First-principles data

With DFT-r2SCAN, we obtain for Bi_Mo at the unstable stacking fault along the 1/2[1-11] slip path on (110) in Mo (molybdenum) (Im-3m) a QTAIM charge of Bi in the site adjacent to the fault plane of -0.38 e, a nearest-neighbor distance of Bi on the site nearest the fault plane of 2.806 angstrom, a Bader charge on Bi in the bulk-like region far from the fault of -0.39 e, a Bi nearest-neighbour distance far from the fault plane of 2.818 angstrom and a relaxation volume Ω_rel in the bulk-like region distant from the fault of 7.0 Å^3.
With DFT-r2SCAN, we obtain for bismuth on a carbon site at a coherent twin boundary (CTB) on (111) in C (carbon) (Fd-3m) (defect charge 0, associated charge carrier included, high-doping limit) a QTAIM charge of Bi in the site adjacent to the fault plane of 1.51 e, a nearest-neighbor distance of Bi on the site nearest the fault plane of 1.964 angstrom, a Bader charge on Bi in the bulk-like region far from the fault of 1.53 e, a Bi nearest-neighbour distance far from the fault plane of 1.96 angstrom and a relaxation volume Ω_rel in the bulk-like region distant from the fault of 20.7 Å^3.
Calculations on Bi on N's site at the I1 stacking fault on (0001) in InN (P63mc) (charge 0) with DFT-r2SCAN yield a QTAIM charge of Bi in the site adjacent to the fault plane of -0.72 e, a nearest-neighbor distance of Bi on the site nearest the fault plane of 2.668 angstrom, a Bader charge on Bi in the bulk-like region far from the fault of -0.74 e, a Bi nearest-neighbour distance far from the fault plane of 2.666 angstrom and a relaxation volume Ω_rel in the bulk-like region distant from the fault of 28.1 Å^3.
With DFT-r2SCAN, we obtain for substitutional Bi on the As site at the (111) intrinsic stacking fault in AlAs (aluminium arsenide) (F-43m) (net charge 0 e) a QTAIM charge of Bi in the site adjacent to the fault plane of -1.81 e, a nearest-neighbor distance of Bi on the site nearest the fault plane of 2.655 angstrom, a Bader charge on Bi in the bulk-like region far from the fault of -1.81 e, a Bi nearest-neighbour distance far from the fault plane of 2.65 angstrom and a relaxation volume Ω_rel in the bulk-like region distant from the fault of 15.5 Å^3.